V_O with added Cl near the a-SiO2/a-InGaZnO4 interface (model 2), 0.5 angstroms inside the InGaZnO4 (amorphous) from interface 1 by HSE06 hybrid DFT (remark: one site in one model; shallow levels aren't counted; includes a wider rearrangement of the stack) -> charge state stable throughout the band gap of amorphous InGaZnO4 1 e
near-interfacial V_O defect with one F atom added, a-Al2O3 on a-InGaZnO4, 0.6 angstroms inside the Al2O3 (amorphous) from interface 1 by HSE06 hybrid DFT (remark: one site in one model; shallow levels aren't counted) -> charge state stable throughout the band gap of amorphous InGaZnO4 1 e